rhombohedral In2S2Se (space group R3m), sulfur-site chlorine (ClS); derived from HSE06, and from a hydrogen-like model (on r2SCAN+rVV10's band mass), and from the study of a defect (r2SCAN+rVV10, against HSE06's band edges); formation energy of the ionized donor at the CBM: 0.56 eV